DFT results

Q: What does r²SCAN give for LaMg₆Ge₂ in P4/mmm?
A: The G-modulus is 35.8 GPa, the Young's modulus (Y) is 87.4 GPa, the Poisson's ratio σ is 0.22, the volumetric mass density is 3.54 g/cm3, the bulk modulus is 52.2 GPa and the elastic anisotropy (universal index) is 0.11.

Q: What does r²SCAN+rVV10 shifted to the HSE06 gap give for KCaYBr₆ in P-31c?
A: The long-wavelength refractive index is 1.74, the high-frequency relative permittivity is 3.02, the real refractive index (589 nm) is 1.77, the long-wavelength Δn is 0.011, the double refraction for 589 nm light is 0.012 and the V-number is 32.

Task: estimate the r²SCAN result for Sr4Cu3Al in Pmm2.
Answer: Bader partial charge averaged over Sr sites 1.22 e, Bader partial charge averaged over Cu sites -1.41 e and Bader partial charge averaged over Al sites -0.65 e

Q: What does r²SCAN give for SrLa₂IrO₆ in P2₁/c?
A: The energy offset ΔE to the next same-spin valence band is 0.00 eV.

Q: What does HSE give for Li₅Mn₅O₁₂ in C2/m?
A: The highest Mn on-site moment magnitude within atom-centered spheres is 3.31 Bohr magnetons.

Q: What does r²SCAN+U give for SrBi₄Fe₅O₁₅ in P1?
A: The average volume per atom is 13.3 Å³/atom.

Task: estimate the r²SCAN result for AlNb(PO₄)₂(SO₄) in Cc.
Answer: energy offset between the first and second valence bands 0.15 eV

Q: What does r²SCAN give for LaFe4Sn6 in I-42m?
A: The smallest iron–iron separation d_min is 2.41 Å, the Fe–Sn nearest-neighbor distance is 2.60 Å and the La–Sn nearest-neighbor distance is 3.36 Å.

Task: estimate the r²SCAN+rVV10 result for CsHgPuTe3 in P21/m.
Answer: average volume per atom 39.0 Å³/atom

Task: estimate the r²SCAN result for MgNiIr₂ in C2/m.
Answer: mean local plus induced spin moment per Ni atom 1.06 Bohr magnetons

Q: What does r²SCAN+rVV10 shifted to the HSE06 gap give for Hg3SnTe2F6 in C2/m?
A: The refractive index at 589 nm in a direction 32° from the a axis is 2.31, the n (E ∥ b, λ = 589 nm) is 2.53 and the refractive index (589 nm, 43° from c) is 2.64.

Q: What does r²SCAN give for Sr₂CuTeS₅ in Cmc2₁?
A: The average volume per atom is 23.4 Å³/atom.

Q: What does r²SCAN give for Sr₄GaTaO₈ in Cmmm?
A: The V_zz at the Ga nucleus is -3.80 ×10²¹ V/m², the η_Q(Ga) is 0.00, the magnitude of the Ga quadrupole coupling constant is 15.7 MHz, the highest ν_NQR(Ga) is 7.85 MHz, the V_zz at the Ta nucleus is 9.07 ×10²¹ V/m² and the η_Q(Ta) is 0.14.

Q: What does r²SCAN+U give for RbMnCl₂F in P4/mmm?
A: The energy above the ground-state hull is 14 meV per atom and the volumetric mass density is 3.42 g/cm3.

Q: What does r²SCAN give for Zr₂Pt₉Bi in P4/mmm?
A: The interband contribution to ε_2 at 3 eV is 29 and the interband contribution to ε_2 at 5 eV is 9.9.

Task: estimate the r²SCAN+rVV10 result for K3Ce2AcSe6 in C2/m.
Answer: electron occupation of the 3p subshell per potassium atom 6.0, K 3p-band center vs. VBM (occupied states) -14.25 eV, electron occupation of the 5d subshell per cerium atom 1.7, electron occupation of the 4f subshell per cerium atom 1.2, Ce 4f-band center vs. VBM (occupied states) -0.21 eV and electron occupation of the 6d subshell per actinium atom 1.8

Task: estimate the r²SCAN result for Sr₇GeN₆ in Pbcn.
Answer: elastic constant C11 109 GPa, elastic constant C12 32.1 GPa, elastic constant C13 48.8 GPa, elastic constant C22 139 GPa, elastic constant C23 36.4 GPa and elastic constant C33 124 GPa

Q: What does r²SCAN give for Ca3Au4In2 in C2/m?
A: The E_f is -0.74 eV per atom.

Q: What does r²SCAN+rVV10 give for RuH₂Cl₆ in C2/c?
A: The ruthenium site moment is 1.17 Bohr magnetons.

Q: What does r²SCAN give for La₂Ir₃ZnSb₄ in P-4m2?
A: The ρ × λ (worst axis) is 37.6 ×10⁻¹⁶ Ω m².

Q: What does r²SCAN give for NaCl-type ScP (remark: metallic, and in good metals electrons carry most of the heat)?
A: The electronic part of the thermal conductivity at 300 K derived from the electrical resistivity via the W–F law is 47 W/(m·K), the bulk-to-shear modulus ratio is 1.47, the longitudinal sound velocity v_L is 7.65 km/s, the shear wave velocity is 4.57 km/s, the average sound velocity is 5.06 km/s, the Θ_D is 566 K and the amorphous limit of the lattice thermal conductivity is 1.3 W/(m·K).

Task: estimate the r²SCAN result for BaRh(BO₃)₂ in R-3.
Answer: K_0 113 GPa

Q: What does HSE give for AgGaP2O7 in P21/c?
A: The calculated min. direct gap is 4.94 eV and the calculated band-gap energy (incl. SOC) is 4.87 eV.

Task: estimate the r²SCAN+rVV10 result for Na2InPaTe4 in P2/m.
Answer: V_zz at the In nucleus 2.68 ×10²¹ V/m², η_Q(In) 0.09, magnitude of the In quadrupole coupling constant 50.1 MHz and highest ν_NQR(In) 8.34 MHz

Task: estimate the r²SCAN result for Hf₂CrNi in P4/mmm.
Answer: magnitude of the Cr quadrupole coupling constant 10.6 MHz, highest ν_NQR(Cr) 5.29 MHz, V_zz at the Ni nucleus -2.45 ×10²¹ V/m², η_Q(Ni) 0.00, magnitude of the Ni quadrupole coupling constant 9.60 MHz and highest ν_NQR(Ni) 4.80 MHz

Q: What does r²SCAN give for LaSc3Ag2 in P4/mmm?
A: The average volume per atom is 23.5 Å³/atom.

Task: estimate the r²SCAN result for ZrTi₂AuO in P4/mmm.
Answer: electron occupation of the 2p subshell per oxygen atom 4.9 and E_F-referenced center of mass of the occupied O 2p partial DOS -7.89 eV

Q: What does r²SCAN give for CaNi₂SiP in I4mm?
A: The real permittivity ε′ at 633 nm is -0.63 and the optical dielectric constant (imaginary part, 633 nm) is 7.9.

Task: estimate the r²SCAN+rVV10 result for Pu₂Br₃F₂ in C2/m.
Answer: absolute local spin moment on Pu including SOC 4.62 Bohr magnetons and total spin magnetization with SOC 10.72 μB per formula unit

Q: What does r²SCAN give for La8NiCu2 in C2/m?
A: The calculated VBM–CBM gap is 0.00 eV.

Task: estimate the r²SCAN result for Sc₂Ni₂Sn in P4/mbm.
Answer: electronic DOS at the Fermi energy 0.70 per eV per atom

Q: What does r²SCAN give for Sc₃CoPt₂ in Cmmm?
A: The E_f is -1.01 eV per atom.